Calculated properties

| Crystal | Case | Theory | Remark | Vertical ionization energy from occupied level 37 (counted from the HOMO, degenerate levels as one) [eV] | Vertical ionization energy from occupied level 38 (counted from the HOMO, degenerate levels as one) [eV] | Vertical ionization energy from occupied level 39 (counted from the HOMO, degenerate levels as one) [eV] | Vertical ionization energy from occupied level 40 (counted from the HOMO, degenerate levels as one) [eV] | Vertical ionization energy from occupied level 41 (counted from the HOMO, degenerate levels as one) [eV] | Vertical ionization energy from occupied level 42 (counted from the HOMO, degenerate levels as one) [eV] |
|---|---|---|---|---|---|---|---|---|---|
| gaseous CuF(hfac) | name: fluoro(hexafluoroacetylacetonato)copper | G0W0@ωB97X-D3(BJ)//ωB97X-D3(BJ) | not checked against measurements | 22.8 | 24.5 | 25.4 | 26.5 | 33.8 | 34.5 |